Relaxed structures from a DFT study of N on O's site near the interface of amorphous Al2O3 on amorphous InGaZnO4

They can include metastable forms and reference structures, such as a clean host or a free molecule. Learned potentials proposed many of the starting structures, and made any amorphous part.

A periodic cell (Al104Ga40In40NO315Zn40, charge +4, net moment 1 μB), relaxed in HSE06:
540
Lattice="11 11 0 -11 11 0 0 0 25.6374" pbc="T T T"
O -3.346 9.489 0.135
Ga -2.646 3.845 0.166
O 0.319 9.947 0.193
O 0.353 21.047 0.246
Ga -2.449 15.083 0.306
Al 5.994 10.285 0.371
O 7.755 10.309 0.356
In 2.631 14.996 0.447
O -5.256 7.288 0.597
O 5.839 8.132 0.615
In 2.404 4.06 0.687
Zn -7.485 11.581 0.719
Zn 3.433 11.576 0.651
Zn -4.04 11.161 0.754
In -1.63 20.104 0.919
O 3.956 5.455 0.957
In -7.342 7.612 1.01
In 3.613 7.595 0.952
O 1.468 7.705 1.004
In -1.535 9.12 1.003
O -1.963 5.307 1.09
Ga -5.284 5.418 1.078
In -0.058 6.227 1.103
O -5.306 14.037 1.08
O 1.511 18.828 1.12
O 3.872 16.479 1.207
In 0.156 17.235 1.17
Zn 8.229 11.929 1.347
O 5.835 14.235 1.281
Ga -5.315 15.916 1.27
O -1.766 16.486 1.28
O 3.298 9.786 1.525
O -1.966 13.811 1.527
Zn -0.025 13.968 1.469
O -1.965 2.678 1.559
O -7.615 9.857 1.593
O 0.335 12.037 1.631
O 3.105 13.243 1.622
O -7.961 13.313 1.643
Zn -0.076 2.956 1.729
O 0.386 1.055 1.799
Zn 1.441 9.636 1.801
Zn -9.488 9.717 1.868
O 5.518 11.016 1.977
O 1.035 15.448 2.123
O 0.9 4.547 2.201
O -2.184 10.599 2.428
O -5.165 11.241 2.363
Ga 5.68 12.834 2.403
O -1.301 7.555 2.48
O -1.234 18.703 2.512
O 9.041 10.501 2.626
Ga -5.15 13.054 2.598
O -4.576 5.607 2.834
Zn -2.526 5.795 2.943
O -4.686 16.473 2.899
O 4.348 7.646 2.973
O -6.633 7.722 3.029
Ga -0.608 11.337 3.032
Zn -2.296 16.954 3.115
O 7.317 12.526 3.225
Ga 10.559 11.306 3.263
In 4.271 9.82 3.425
Ga 2.852 12.985 3.417
Zn -2.115 13.894 3.45
O 0.405 9.743 3.454
In -6.653 9.867 3.476
Ga -8.128 13.054 3.466
Zn -2.3 2.785 3.613
O 1.152 17.701 3.586
O 0.594 20.765 3.58
O 1.087 6.742 3.689
O -3.766 13.032 3.775
Ga -0.247 7.995 3.942
O 4.692 13.438 3.854
O -6.36 13.67 3.88
Zn 5.126 15.519 3.902
Ga 1.466 15.848 3.892
Ga -0.114 19.016 3.934
Ga 1.308 4.898 4.024
O 2.877 11.284 4.027
In -3.565 10.896 4.148
O -8.02 11.364 4.109
O -1.708 4.453 4.231
Zn 2.929 7.1 4.205
Zn -5.994 15.681 4.17
Zn 2.975 18.072 4.203
O 1.598 3.008 4.33
In -4.948 7.3 4.276
In 6.08 7.309 4.266
O 6.114 9.366 4.278
In 7.614 10.745 4.321
O -1.574 15.485 4.336
O -4.9 9.353 4.428
O -0.859 12.469 4.448
O 1.707 13.993 4.37
O 3.344 16.12 4.469
O -0.933 1.46 4.588
O 3.185 5.165 4.584
O -3.02 17.825 4.913
O -3.044 6.866 4.953
Zn 1.631 10.141 5.013
O -7.918 8.774 5.117
O 3.038 8.808 5.076
Zn -9.219 10.171 5.115
O 6.397 14.933 5.291
O -2.201 10.083 5.51
Ga 5.626 13.287 5.564
Ga -5.332 13.365 5.559
Zn 0.084 14.05 5.611
O -4.79 15.14 5.599
Zn 0.079 2.905 5.671
O -0.361 8.122 5.734
O -0.277 19.059 5.715
O 8.895 10.073 5.772
O 0.95 15.943 5.793
O 0.809 4.906 5.897
In -2.75 4.984 5.942
O -4.449 11.843 5.916
O 6.686 11.869 5.904
In -2.702 15.931 5.99
O -5.854 6.777 6.138
O 5.09 6.805 6.07
In 2.803 15.019 6.316
In 2.738 4.041 6.423
In -1.191 11.579 6.477
In -2.346 8.231 6.552
O -6.91 13.313 6.588
O 4.082 13.27 6.561
Zn 0.275 6.562 6.74
O 0.873 10.735 6.712
Zn 0.366 17.512 6.707
In -2.189 19.183 6.706
O -10.052 10.716 6.782
In -7.038 8.261 6.94
In 3.924 8.291 6.908
In 9.891 11.502 6.875
O -1.298 13.639 6.999
O -1.296 2.605 7.122
Zn 2.656 11.932 7.135
O 1.447 2.542 7.19
Zn -8.279 11.93 7.158
O 1.456 13.574 7.16
O -6.816 10.366 7.311
O 4.224 10.384 7.263
O -1.533 17.221 7.346
O -1.624 6.313 7.35
Zn -5.342 16.387 7.407
Zn -5.363 5.478 7.535
O 1.746 7.698 7.595
O 1.848 18.632 7.595
In -4.613 10.811 7.677
In 6.461 10.809 7.703
O -3.62 4.484 7.763
O -3.939 8.796 7.803
O 7.07 8.77 7.776
O -3.55 15.442 7.827
Ga 0.835 9.31 7.927
O 4.01 15.473 7.933
Ga 0.911 20.223 7.908
O 3.993 4.489 8.004
O -2.544 11.426 8.134
O 8.434 11.425 8.408
In -2.907 13.549 8.523
In 8.039 13.608 8.543
Ga 4.379 13.727 8.548
O -0.807 19.872 8.456
O -4.922 12.882 8.649
O 6.05 12.901 8.588
Ga -6.589 13.708 8.571
O -0.836 9.073 8.692
In 0.214 3.066 8.826
In 0.257 14.022 8.81
Zn -2.485 5.588 9.007
O -6.756 8.299 9.041
O 4.217 8.312 9.001
Zn -2.386 16.489 9.03
Ga 3.914 10.217 9.142
O -7.666 12.152 9.111
O 3.324 12.174 9.079
Ga -7.097 10.19 9.2
O 5.907 6.109 9.279
O 2.014 9.773 9.329
O -0.056 1.048 9.378
O -5.051 6.103 9.405
O -9 9.729 9.369
O -0.018 12.083 9.515
O -1.584 3.881 9.642
Zn 2.273 7.588 9.567
In 6.316 8.133 9.63
Zn 2.287 18.535 9.581
In -4.678 8.166 9.683
O -1.536 14.772 9.651
O -5.286 10.378 9.807
O 5.697 10.401 9.789
O 1.63 3.91 10.043
In -1.618 10.921 9.984
O 1.677 14.91 10.013
Zn -9.356 11.51 10.067
Zn 1.68 11.499 10.135
Ga -1.002 18.926 10.062
Ga -0.985 7.942 10.216
O -2.655 18.052 10.197
O -2.666 7.118 10.255
Ga 4.693 5.286 10.359
O 0.504 6.941 10.425
In 9.379 11.238 10.447
O -6.514 14.429 10.377
O 4.515 14.433 10.374
O 0.484 17.92 10.379
Zn 6.041 12.3 10.524
Ga 4.728 16.288 10.504
Zn -4.861 12.236 10.576
O -2.911 12.495 10.581
O 7.955 12.753 10.658
O 3.211 6.407 10.768
O 3.237 17.428 10.813
Ga 2.838 3.018 11.193
Ga 2.857 14.03 11.201
O -1.262 20.372 11.242
O -1.241 9.408 11.37
In 1.162 16.306 11.595
In -1.873 3.091 11.721
In 1.198 5.353 11.653
O -8.875 12.402 11.672
O 2.166 12.423 11.701
In -1.807 13.825 11.742
O 3.385 9.327 11.838
O 5.895 8.474 11.933
O -7.61 9.381 11.9
Zn -3.449 17.244 11.94
O 5.44 5.918 12.023
Zn -3.479 6.405 12.027
Ga -6.785 7.534 12.041
Ga 4.225 7.507 11.972
O -5.102 8.484 12.01
O -5.579 5.947 12.145
O 5.232 12.206 12.245
O -0.071 3.722 12.313
O -5.765 12.24 12.259
O -0.024 14.606 12.279
Zn 4.984 10.319 12.384
Zn -6.007 10.35 12.449
O -2.878 15.498 12.41
O -0.913 1.039 12.488
O -2.933 4.66 12.48
O 2.836 15.263 12.528
O 2.805 4.219 12.555
O -0.917 12.06 12.817
Ga 0.887 1.236 12.995
Ga 0.91 12.28 13.026
Ga -1.215 19.891 13.028
Ga -1.203 9.016 13.197
O -2.71 18.735 13.188
O -2.701 7.827 13.294
Ga 2.282 9.083 13.311
Zn 4.335 4.904 13.415
Ga -8.739 9.132 13.354
O 0.528 19.266 13.385
O 3.268 7.329 13.513
O 0.533 8.286 13.46
Zn 4.316 15.888 13.515
O 0.541 16.583 13.607
O 3.224 18.38 13.557
O 0.606 5.624 13.702
Ga 6.674 8.419 13.729
Ga 5.951 13.025 13.679
Ga -5.113 13.057 13.736
Ga -4.328 8.467 13.835
O 1.552 10.75 13.843
O -3.263 13.17 13.812
O 7.812 13.216 13.752
O -9.574 10.737 13.938
Al 0.04 4.014 14.11
Al -3.29 4.102 14.112
O -4.794 10.209 14.129
O 6.252 10.167 14.065
O 5.851 14.812 14.066
O -5.142 14.871 14.067
Al -3.248 15.03 14.068
Al 0.062 14.959 14.074
O 0.805 2.413 14.364
O 0.979 13.47 14.375
O 9.49 9.977 14.48
Al 0.635 17.957 14.591
Al 0.643 7.007 14.702
O -1.478 9.97 14.732
In 9.309 12.102 14.738
In -1.726 12.085 14.825
O -1.597 3.85 14.871
O -1.57 14.756 14.858
O -3.573 5.611 15.091
O 3.126 9.231 15.097
O -3.521 16.538 15.07
O 5.748 7.57 15.203
O -7.994 9.232 15.173
Al 3.644 7.497 15.32
O -5.293 7.635 15.282
O 4.108 5.673 15.356
Al -7.431 7.508 15.364
O 5.34 12.45 15.372
O -5.739 12.464 15.419
O 4.088 16.713 15.405
O -0.827 18.237 15.512
Al 1.952 10.463 15.554
O -0.779 7.261 15.691
Al -9.195 10.405 15.694
Al 6.197 10.926 15.655
Al -4.859 10.958 15.72
O 1.907 17.759 15.746
O 3.025 3.36 15.846
O 1.986 6.777 15.782
Al -5.186 16.602 15.786
Al -5.207 5.741 15.883
O 3.056 14.422 15.878
Al -1.224 19.968 15.905
O 0.632 15.261 16.041
Al -2.343 17.473 16.035
Al 1.354 2.487 16.102
O 0.652 4.24 16.07
Al 2.44 5.032 16.082
Al -2.357 6.521 16.055
Al 1.41 13.515 16.108
Al 2.374 16.049 16.127
Al -1.133 8.99 16.221
O 7.851 11.316 16.187
O 8.188 8.232 16.337
O 0.567 9.654 16.349
O -3.229 11.369 16.267
O 2.251 11.974 16.321
O -2.827 8.258 16.38
O -8.839 11.947 16.363
Al 4.618 13.791 16.382
O -0.551 1.862 16.504
Al -6.46 13.741 16.483
O 0.328 20.639 16.477
O -0.46 12.9 16.567
Al -1.208 3.592 16.68
Al -1.159 14.621 16.685
O 5.557 9.749 16.794
O -5.277 15.069 16.823
O 5.734 15.135 16.806
Al -4.493 8.243 16.95
Al 6.495 8.182 16.864
O -5.51 9.776 16.854
O -2.068 5.18 17.211
O 8.058 13.849 17.231
O -2.039 16.18 17.225
O -7.144 7.66 17.308
O 4.002 7.664 17.299
O -2.888 13.866 17.299
O -4.375 6.409 17.414
O -4.343 17.358 17.384
Al -3.719 4.373 17.626
Al -3.72 15.372 17.626
Al 7.95 12.187 17.716
Al -6.889 9.306 17.834
O -8.394 10.095 17.787
O 2.826 10.189 17.817
Al -3.122 12.213 17.805
O 2.528 5.201 17.855
Al 4.248 9.289 17.874
O 4.317 12.957 17.896
O 2.298 16.253 17.903
Al 1.083 9.591 18.038
O -6.801 12.902 17.999
O 1.494 2.567 18.078
Al 2.677 12.064 18.127
O 1.551 13.577 18.069
Al -8.467 11.999 18.191
Al 0.862 20.535 18.205
Al 2.755 6.87 18.312
O -0.827 9.095 18.392
Al 2.668 17.88 18.38
O -0.704 3.527 18.512
O 1.398 7.954 18.551
O 6.775 8.536 18.649
O 6.516 11.588 18.59
Al -0.108 12.781 18.574
O -0.63 14.603 18.569
Al -0.162 1.811 18.691
Al 1.178 4.294 18.66
O -4.254 8.513 18.721
O -4.534 11.648 18.718
O 1.229 18.839 18.687
O 0.87 11.186 18.804
O -1.685 11.836 18.758
Al 1.172 15.231 18.837
O 0.156 5.739 18.933
O -10.205 11.222 18.875
O 9.247 11.823 18.857
O -0.83 20.096 18.867
Al -3.759 6.806 19.143
Al -3.782 17.852 19.107
Al -1.529 5.066 19.22
Al -0.27 7.446 19.241
O -3.489 4.768 19.342
O -2.021 6.867 19.328
Al 5.133 12.578 19.428
O -3.619 15.669 19.389
Al -1.611 15.953 19.441
O -2.053 17.741 19.352
Al -6.005 12.446 19.534
Al -0.392 18.446 19.532
O -6.478 9.32 19.61
Al 6.429 10.089 19.61
Al -1.503 10.284 19.569
O 4.69 9.35 19.716
O 0.161 16.633 19.703
Al -4.632 9.958 19.78
Al 9.376 10.329 19.806
O 3.523 6.776 19.922
O 3.407 11.939 19.874
O 3.543 17.687 19.904
O -7.721 11.777 19.96
O 1.998 4.231 20.328
O -4.997 6.394 20.354
O 6.074 6.529 20.422
O 0.479 12.908 20.405
O 6.026 13.852 20.386
O 2.136 15.064 20.354
O 0.487 1.98 20.476
O -2.987 10.157 20.454
O 7.873 9.905 20.595
Al -6.123 7.743 20.683
Al 0.983 11.172 20.661
Al -10.088 11.253 20.747
O -5.297 13.816 20.745
Al 4.864 7.796 20.834
O -9.12 9.702 20.82
O 2.151 9.761 20.84
O 5.677 11.38 20.847
Al 6.213 15.658 20.785
Al -4.847 15.753 20.822
Al 3.797 10.537 20.904
O -5.421 11.272 20.894
O -1.209 4.739 20.952
Al 2.96 5.539 21.044
O 0.141 7.528 20.965
Al -7.379 10.271 20.98
O -0.526 10.308 20.997
Al 3.037 16.427 21.029
O 10.3 10.617 21.218
O -1.579 15.656 21.191
O -0.16 18.619 21.311
O -4.779 8.752 21.407
Al 1.392 3.038 21.489
Al 1.391 13.906 21.476
O 4.451 4.791 21.675
Al -4.394 12.48 21.745
Al 6.698 12.739 21.67
O 4.462 15.564 21.683
Al 0.059 16.637 21.68
Al 0.063 5.828 21.763
Al 1.723 8.155 21.769
Al 1.612 19.158 21.752
O -7.39 8.362 21.903
O 1.833 17.341 21.934
Al -3.34 9.485 22.048
O 1.805 6.282 22.113
O 3.62 8.097 22.092
O 5.996 8.681 22.107
O 8.29 13.437 22.19
O -3.81 4.864 22.334
Al 7.514 9.579 22.32
O -2.848 13.222 22.324
Al -2.095 4.246 22.412
O 0.987 11.457 22.468
O 2.74 13.402 22.528
O -8.153 13.497 22.487
Al -6.523 14.194 22.507
Al -2.403 14.977 22.543
O 0.537 14.991 22.507
O -4.04 15.764 22.514
O 0.526 3.99 22.637
O -9.951 11.501 22.559
O -7.212 10.828 22.744
O 3.876 10.931 22.693
Al -0.357 10.174 22.789
O -1.873 9.002 22.893
Al 4.186 14.312 22.896
Al -0.427 21.433 22.949
O -3.834 10.976 22.994
O 7.203 11.277 22.994
O 5.549 13.165 23.014
O -1.155 5.964 23.073
O 9.058 9.122 23.082
O -5.498 12.814 23.117
O 0.834 8.861 23.237
Al 2.448 11.804 23.26
Al -8.473 11.905 23.294
O -0.706 17.012 23.27
Al -0.849 18.728 23.341
O 0.673 19.874 23.305
O -5.973 6.572 23.516
Al -6.825 8.058 23.553
Al 4.494 8.465 23.586
Al -5.66 10.928 23.646
Al 5.403 11.353 23.581
Al -4.462 5.812 23.691
Al -1.683 7.453 23.756
Al -2.579 12.157 23.773
Al 8.523 12.593 23.759
Al -4.963 16.235 23.976
O -3.397 7.179 24.142
O -5.57 9.207 24.149
O -1.031 11.395 24.097
O -1.642 3.67 24.164
O 9.992 11.652 24.213
O -6.09 14.859 24.186
O -1.757 14.851 24.209
Al 0.055 15.233 24.178
Al 0.124 4 24.307
O 5.512 6.958 24.334
O 5.404 9.752 24.414
O 4.167 14.524 24.641
O -8.136 8.211 24.694
O 3.035 8.28 24.69
O 2.098 11.608 24.918
Al 1.175 8.477 24.953
O -8.828 11.73 24.965
Al -5.216 13.379 24.978
O -4.352 4.703 25.136
Al -4.405 8.28 25.108
O -3.527 12.751 25.116
O 7.508 13.19 25.094
Al 1.123 19.544 25.088
O 1.046 5.208 25.203
O -0.698 7.704 25.201
O 0.44 13.681 25.171
Al 5.748 13.762 25.181
O 1.13 16.201 25.203
O -0.629 18.793 25.203
N 6.496 7.573 25.28
O -5.879 11.716 25.265
O 5.209 11.977 25.28
O 0.569 2.699 25.431
Al 0.375 11.835 25.399
Al 0.478 0.871 25.547
O -4.083 15.923 25.48
